Calculated properties

polar orthorhombic (Pca21) HfO$_{2}$ with Ca on 3.12% of the cation sites and Nb on 6.25% of the cation sites, fully relaxed Hf$_{29}$Nb$_{2}$CaO$_{64}$ supercell, one special quasi-random structure by r²SCAN -> average clamped static dielectric constant 22.8, static dielectric constant along the long a axis at fixed strain 20.2, ε$_{22}$^S (static) 25.2, ε$_{33}$^S (static, polar axis c) 23.1